Computed values

r2SCAN meta-GGA predicts that a complex of substitutional Cl on the Se site and a vacant Se site in 2H-WSe2 (2H polytype, experimental lattice parameters, 0 charge state, C1-symmetric) has an average distance between the defect Cl atom and 3 neighboring W atoms of 2.430 Å and a net spin magnetic moment of 1 μ_B.